Calculated properties

Within r2SCAN meta-GGA, a (10-10)-oriented surface of Cu1 Fe3 Sc2 (P6_3/mmc, No. 194) (8.3 Å film) is found to have a work function of 3.36 eV. RbK3In4Sb4H4 (R3m) was studied in DFT (PBEsol), where its energy of formation equals -0.27 eV/atom. A neutral lanthanum monovacancy (V_La) (site 4 of 5) in Ag1 Al3 La12 (P4/mmm, No. 123) (32-atom cell, from the pure elements) was studied in PET-OMat-S (machine-learned potential) (remark: doubtful: the cell's symmetry or starting geometry may have kept it from a lower structure), where its defect formation energy equals 0.71 eV. Within r²SCAN+SOC, Au1 Ti2 (I4/mmm, No. 139) is found to have a density of states within about 0.4 eV of the Fermi level of 0.696 states/eV per atom. Within GW (G0W0@r²SCAN), indium at the antimony position (In_Sb) (3-fold site) in As1 S2 Sb2 (C2/m, No. 12) (1 in 12) is found to have a calculated widest gap near the Fermi level of 1.000 eV and a calculated gap between filled and empty levels of 1.000 eV. Within AM05, PdPtNiTe6 (P312) is found to have an energy of formation of -0.22 eV/atom. Within HISS, a (11-20)-oriented surface of ordered Cd0.75Hg0.25Te (P3m1, No. 156) (4.6 Å film) is found to have an electron affinity of 3.11 eV. Within r2SCAN meta-GGA, Ta2NbAl9 (I4/mmm) is found to have a lattice constant a of 3.835 Å and a lattice constant c of 25.59 Å. The (100) surface of Li3NbO4 (I4/mmm) (6.1 Å film) was studied in DFT (PBEsol), where its surface energy equals 0.75 J/m2. Within HSEsol, a (110)-oriented surface of Au1 C2 Na1 (P4/mmm, No. 123) (13.1 Å film) is found to have an ionization energy of 6.21 eV. Within HISS, B6 Nb2 Y1 (P6/mmm, No. 191) is found to have a density of states within about 0.2 eV of the Fermi level of 0.197 states/eV per atom. Within r²SCAN+rVV10, the (11-20) surface of BaMnP2S8 (P-3) (8.7 Å film) (remark: doubtful: the cell isn't fully relaxed) is found to have a surface energy of 0.61 J/m2.